Simulation summary

Task: estimate the r2SCAN+rVV10 result for K3(PF6)2I [R-3c].
Answer: magnetic moment per atom 0.00 μB/atom

Task: estimate the r²SCAN result for rubidium tetrahydridoborate [Pnma].
Answer: magnetic moment per atom 0.00 μB/atom